Computed values

Q: What does PBEsol give for Hf2TiSiO8 (I-4m2) (+1.2% shear strain between [110] and [001])?
A: The mean electron mass is 1.67 m_e.

Q: What does RPBE give for BaSnZr2O6 (Amm2)?
A: The mean electron mass is 0.73 m_e.

Task: estimate the LDA result for Sr2CaTi3O9 (Cmmm).
Answer: mean electron mass 0.51 m_e

Task: estimate the r2SCAN result for YNbO4 (Cmmm).
Answer: mean electron mass 0.90 m_e